Calculated properties

| Formula | Symmetry | System | Functional | Remark | Result |
|---|---|---|---|---|---|
| α-cristobalite SiO$_{2}$(101) surface with 4.9 single silanol groups per nm² | - | band of the skeletal bend at N bonded to two C and Hf (mixed with the skeletal bend at Hf bonded to three N and two O; the lower in wavenumber of 2 such; 2 modes per cell) at the reacting site after the step O-H* + Hf(NEtMe)4 → O-Hf(NEtMe)3* + HNEtMe, 1.6 nm² cell | r²SCAN+rVV10 | such values missed their lab check in r2SCAN+rVV10; the product may have lower forms; less sure, as it couples to atoms that were held | harmonic freq. (intensity-weighted avg.) 438 cm⁻¹; harmonic frequency with H replaced by D 385 cm⁻¹ |
| the reaction Ru(chd)(CO)3* → Ru(cyclo[CH2CHCHCHCHCH])(CO)3* + H* on Ru(0001) precovered with 1.3 chd per nm² | - | 1.59 nm² cell, chd: 1,3-cyclohexadiene | harmonic transition-state theory on rev-vdW-DF2 | this method missed its lab check on clean surfaces' barriers; the search may have missed a lower arrangement of the layer; may be too fast, as any rise to the separated fragments isn't counted | log10 of the forward rate constant in s⁻¹ at 200 °C 9.9; log10 of the forward rate constant in s⁻¹ at 300 °C 10.7; log10 of the forward rate constant in s⁻¹ at 400 °C 11.3; base-10 logarithm of the reaction probability per incident gas molecule at 300 °C, if not blocked by the layer 0.0 |
| gas-phase dissociative ionization e⁻ + SiCpF → SiCp⁺ + F + 2 e⁻ | - | - | ωB97M-V//ωB97X-D3(BJ) | not checked against measurements | thermochemical reaction threshold ΔE(0 K) 11.18 eV |
| monoclinic hafnia | - | $\mathrm{B_{Hf}}$, charge +1, spin 1, about C1 symmetry, nucleus: O with 3 Hf at 2.11 to 2.24 Å and 1 O at 2.19 Å, 3.84 Å from the atom with the most spin | HSE06 | a lower, rearranged state exists | Fermi contact hyperfine coupling a$_{iso}$ of ¹⁷O -19.2 MHz; ¹⁷O dipolar hyperfine coupling T (A∥ = a$_{iso}$ + 2T) -52.1 MHz; eQV_zz/h at the ¹⁷O nucleus -10.8 MHz; electric field gradient asymmetry parameter 0.09; site spin magnetisation (Voronoi-cell integration) 0.663 electrons; spin-up minus spin-down s occupation in the atom's PAW sphere 0.010 electrons |
| a single Cu adatom at an A step (with a square microfacet), with Ge in every second site of its edge, of Cu(111) | - | - | transition-state theory on PBEsol with r²SCAN+rVV10's prefactor | the same calculation in r2SCAN+rVV10 missed its lab check on barriers; the added element's arrangement is assumed; the prefactor is assumed, and may be tenfold off; only a scale, as the barrier is under 3 kT | step-edge exchange rate per path for adatom descent at 400 °C 1.8e+11 s⁻¹ |
| Ir | Fm-3m | S on Ir's site at the 1/2⟨110⟩ edge dislocation, Burgers vector 1/2⟨110⟩, line along ⟨112⟩, glide plane (111), one defect per 9.4 Å of line | PBEsol | - | distance between S and its closest neighboring atom at the core 2.24 Å; Löwdin Q(S), core site 0.15 e; distance from the dislocation core center to the most stable site 2.1 Å; ΔV/V (Voronoi) of its most favorable site in the clean core 5.8 % |
| oxygen vacancy near the a-HfO$_{2}$/a-Al$_{2}$O$_{3}$ interface | - | 1.9 Å into the amorphous HfO2 from interface 1, total charge 0, reaction: the O vacancy + H2 → 2 H on its cations | r²SCAN+rVV10 + transition-state theory with a kT/h prefactor | one path at one site in one model; not checked against measurements | log10 k$_{r}$ (s⁻¹, ZPE-corrected, T = 125 °C) -4.4; log10 k$_{r}$ (s⁻¹, ZPE-corrected, T = 400 °C) 2.9 |
| amorphous In-Ga-Zn-O (In:Ga:Zn = 10:1:1) | - | In atom (bonded to 6 O at 2.08 to 2.34 Å), defect-free, quenched sample 3 | r2SCAN | such values missed their lab check, which had only other elements; a learned potential made the glass | QCC C_Q for In-115 300 MHz; quadrupolar asymmetry parameter η$_{Q}$ 0.47 |
| surface dissociation step CH$_{3}$N* + * → CH$_{2}$N* + H* on Al/Co-terminated CoAl(110) | - | - | rev-vdW-DF2 | - | C-H separation at the saddle point for the dissociating bond 1.49 Å; modulus of the imaginary harmonic frequency of the transition structure on a rigid slab 688 cm⁻¹; transition-state net Bader charge of the adsorbate -1.05 e; ΔZPE‡ (forward) -0.13 eV |
| interstitial O in amorphous In-Ga-Zn oxide (In:Ga:Zn = 5:1:6) | - | at a site where it rests at charge 0 as a peroxide ion, with O bonded to Ga at 1.88 Å, Zn at 1.98 Å, and O bonded to Zn at 1.98 Å, Zn at 2.01 Å | r2SCAN | a learned potential made the glass; not checked against measurements, and a related check on crystals missed; the RPA puts such levels lower in energy; one site in one model; includes a lasting rearrangement of the glass | (0/2-) thermodynamic transition level below the conduction band edge 0.55 eV |
| gaseous Ir(SiH3)(CO)2 | - | name: dicarbonyl(silyl)iridium | ωB97M-V//ωB97X-D3(BJ) | - | C 2p character of the excess-electron orbital in the relaxed anion 33 %; Ir 5d character of the excess-electron orbital in the relaxed anion 16 %; O 2p character of the excess-electron orbital in the relaxed anion 14 %; Si 3p character of the excess-electron orbital in the relaxed anion 14 %; Ir 6s character of the excess-electron orbital in the relaxed anion 8 %; Si 3s character of the excess-electron orbital in the relaxed anion 5 % |
| reaction [Fe(C$_{6}$H$_{4}$O$_{2}$)(H$_{2}$O)$_{4}$]⁺(aq) ⇌ [Fe(C$_{6}$H$_{4}$O$_{2}$)(OH)(H$_{2}$O)$_{3}$](aq) + H⁺(aq) | - | ligand, in any protonation state: catecholate | ωB97M-V/C-PCM//B3LYP-D4 with no outer waters and a literature proton hydration energy | the same calculation in ωB97M-V/SMD missed its lab check; a ligand is largely a radical, so the oxidation state is only formal | acid ionization constant (pK_a) at 25 °C 8.5 |
| tungstenite (tungsten disulphide) | P6$_{3}$/mmc | $\mathrm{Cr_{i}}$ | r²SCAN+rVV10 | - | Bader charge on Cr for defect charge state q = +2 1.30 e; Bader charge on Cr for defect charge state q = +1 1.11 e |
| low-density non-crystalline InGaZnO$_{4}$ (mass density 5.24 g/cm³) | - | O atom (bonded to 2 Ga and 1 Zn at 1.83 to 1.93 Å), defect-free, quenched sample 3 | r2SCAN | such values missed their lab check; a learned potential made the glass | C_Q(¹⁷O) 4.15 MHz; quadrupolar asymmetry parameter η$_{Q}$ 0.54 |
| amorphous In-Zn oxide (In:Zn = 1:1) | - | In atom (bonded to 5 O; 2.96 Å from the defect) at interstitial H (charge -1; as H on metal; nearest metals Zn at 1.7 Å, In at 1.8 Å, Zn at 2.7 Å, Zn at 2.8 Å and Zn at 2.8 Å) | r2SCAN | such values missed their lab check, which had only other elements; a learned potential made the glass; usually not the lowest form at this charge | QCC C_Q for In-115 -219 MHz; quadrupolar asymmetry parameter η$_{Q}$ 0.77 |
| 4H-SiC | P63mc | P on C's site next to a vacancy of C, 4H polytype, charge +2, spin 1/2, on the quasi-cubic site of C and the quasi-cubic site of C, about C1 symmetry, nucleus: Si with 3 C at 1.87 to 1.91 Å and 1 Si at 2.63 Å, 3.31 Å from the atom with the most spin | HSE06 | the isotropic part lacks core polarization | smallest-magnitude principal value of the ²⁹Si hyperfine tensor -16.9 MHz; ²⁹Si hyperfine parameter A$_{2}$ (principal values ordered by magnitude) -17.8 MHz; largest-magnitude principal value of the ²⁹Si hyperfine tensor -43.2 MHz |